Computed values

* ErNa3Cl6(010) surface (space group No. 14), 7.3 Å film: DFT-HSE06 net spin moment 0.3 μB per atom